DFT results

monoclinic AlAu₆Ga₂ (C2/m) / r2SCAN / reflectivity at 450 nm: 69 % / reflectivity at 550 nm: 74 % / reflectivity at 633 nm: 77 % / reflectivity at 650 nm: 77 %
orthorhombic PdScZn₂ (Cmcm) / r2SCAN / ρλ along the worst axis: 23.5 ×10⁻¹⁶ Ω m²